{"compound": "gaseous MoH(CO)3⁻", "system": "singlet, anion of: tricarbonylhydridomolybdenum", "method": "ωB97X-D3(BJ)", "Hirshfeld charge on the Mo atom [e]": 0.20, "Hirshfeld charge on the H atom [e]": -0.29, "Hirshfeld charge on each carbonyl ligand [e]": -0.30}